Simulation summary

Q: What does HSE06 hybrid DFT give for Li2MoSe4 [Fd-3m]?
A: The formation energy from the elements is -0.6 eV atom⁻¹.

Task: estimate the r2SCAN meta-GGA result for Au3Ga6Pd [P3m1].
Answer: formation energy from the elements -0.3 eV atom⁻¹

Task: estimate the rev-vdW-DF2 result for Ag2F8P [C2/m].
Answer: formation energy from the elements -1.9 eV atom⁻¹

Q: What does PET-OMat-S (machine-learned potential) give for CoHf8 [I4/mmm]?
A: The formation energy from the elements is 0.1 eV atom⁻¹.

Task: estimate the r²SCAN+D3(BJ) result for C26H26Br2N2S3 [P-1] (remark: doubtful: it includes the strain energy of another functional's geometry).
Answer: formation energy from the elements -0.1 eV atom⁻¹

Q: What does TM give for MnPt2 [Pnma] (remark: doubtful: it includes the strain energy of another functional's geometry)?
A: The formation energy from the elements is -0.4 eV atom⁻¹.

Task: estimate the r2SCAN meta-GGA result for Hg3Se3TeZn [Pm].
Answer: formation energy from the elements -0.4 eV atom⁻¹

Task: estimate the r2SCAN meta-GGA result for K2UF6 [P-62m].
Answer: formation energy from the elements -3.7 eV atom⁻¹